First-principles data

crystal & symmetry & system & theory & remark & result \\
\hline
orthorhombic ordered W0.5Mo0.5 & Cmmm & +2% biaxial strain in the (100) plane, other dimensions held & vdW-DF-cx & doubtful: it includes the strain energy of another functional's geometry & ΔE vs. the undeformed cell 24.11 meV atom⁻¹ \\
orthorhombic ordered In0.5Ga0.5As0.5Sb0.5 & Pmm2 & -1.5% biaxial strain in the (010) plane & PBEsol+D3(BJ) & - & ΔE vs. the undeformed cell 4.746 meV atom⁻¹; average in-plane normal stress (+ tensile, − compressive) -1.710 GPa \\